DFT results

Crystal; System; Theory; Remark; Result
heavily Ti-doped In₂O₃ (Ia-3) with 1.56% substitution on the In sublattice (4.8×10²⁰ cm⁻³); periodic neutral impurity centers of point group 2, first coordination shell of 6 O, pristine r2SCAN lattice vectors, non-SOC calculation; TASK on r2SCAN geometries; "the same calculation in HSE06 missed its lab check; another form is close in energy, and other methods may prefer it"; "Moss–Burstein shift from rigid-band filling of the pure host to the same electron concentration 0.768 eV; electron optical mass (pristine host, rigid-band model, same carrier concentration) 0.345 mₑ; rigid-band unscreened plasma energy of the pristine host at equal electron density 1.38 eV"
substitutionally F-doped Zn₂SnO₄ (P₄₁₂₂) (6.25% of O sites, 3.1×10²¹ cm⁻³); periodic dopant array (neutral), site among 3 Zn and 1 Sn, lattice not relaxed for doping (undoped r2SCAN), site symmetry 1, without SOC; HSE06 on r2SCAN geometries; "this method missed its lab check; another form is close in energy, and other methods may prefer it"; "Moss–Burstein shift from rigid-band filling of the pure host to the same electron concentration 1.940 eV; electron optical mass (pristine host, rigid-band model, same carrier concentration) 0.567 mₑ; rigid-band unscreened plasma energy of the pristine host at equal electron density 2.74 eV"
GaAs (F-43m) with Hg on 3.12% of the Ga sites (6.9×10²⁰ cm⁻³); periodic array of neutral dopants, at the undoped r2SCAN lattice, no spin-orbit coupling; LAK on r2SCAN geometries; the same calculation in HSE06 missed its lab check; "Burstein–Moss shift ΔE_BM (undoped host, rigid bands, same hole concentration) 0.415 eV; m_opt (pristine host, rigid-band model, equal hole density) 0.426 mₑ; unscreened plasma energy E_p for an equal density of holes in the frozen band structure of the undoped crystal 1.49 eV"
ZnO (space group P6_3mc) doped with 5.9×10²⁰ cm⁻³ of Y replacing 1.39% of the Zn atoms; neutral dopants in a periodic supercell, undoped r2SCAN lattice parameters, without SOC; TASK on r2SCAN geometries; the same calculation in HSE06 missed its lab check; "Moss–Burstein shift from rigid-band filling of the pure host to the same electron concentration 0.882 eV; electron optical mass (pristine host, rigid-band model, same carrier concentration) 0.398 mₑ; rigid-band unscreened plasma energy of the pristine host at equal electron density 1.43 eV"
Zn2SnO4 (P4122) with Ga on 3.12% of the Zn sites (7.7×10²⁰ cm⁻³); periodic array of neutral dopants, site beside 6 O, at the undoped r2SCAN lattice, site symmetry 2, no spin-orbit coupling; r²SCAN; "the same calculation in HSE06 missed its lab check; another form is close in energy, and other methods may prefer it"; "Moss–Burstein shift from rigid-band filling of the pure host to the same electron concentration 0.963 eV; electron optical mass (pristine host, rigid-band model, same carrier concentration) 0.399 mₑ; rigid-band unscreened plasma energy of the pristine host at equal electron density 1.63 eV"
InN (space group P6_3mc) doped with 8.9×10²⁰ cm⁻³ of Te replacing 2.78% of the N atoms; neutral dopants in a periodic supercell, undoped r2SCAN lattice parameters, without SOC; LAK on r2SCAN geometries; the same calculation in HSE06 missed its lab check; "Moss–Burstein shift from rigid-band filling of the pure host to the same electron concentration 1.673 eV; electron optical mass (pristine host, rigid-band model, same carrier concentration) 0.413 mₑ; rigid-band unscreened plasma energy of the pristine host at equal electron density 1.72 eV"
crystalline InP (F-43m) containing 6.25 Ca_In impurities per hundred In sites (1.2×10²¹ cm⁻³); non-SOC calculation, ordered array of charge-neutral dopants, undoped r2SCAN+rVV10 cell parameters; TASK on r2SCAN geometries; the same calculation in HSE06 missed its lab check; "Burstein–Moss shift ΔE_BM (undoped host, rigid bands, same hole concentration) 0.502 eV; m_opt (pristine host, rigid-band model, equal hole density) 0.520 mₑ; unscreened plasma energy E_p for an equal density of holes in the frozen band structure of the undoped crystal 1.80 eV"
heavily I-doped In₂O₃ (Ia-3) with 2.08% substitution on the O sublattice (9.5×10²⁰ cm⁻³); neutral dopants in a periodic supercell, undoped r2SCAN lattice parameters, without SOC; r²SCAN; the same calculation in HSE06 missed its lab check; "Moss–Burstein shift from rigid-band filling of the pure host to the same electron concentration 1.221 eV; electron optical mass (pristine host, rigid-band model, same carrier concentration) 0.389 mₑ; rigid-band unscreened plasma energy of the pristine host at equal electron density 1.84 eV"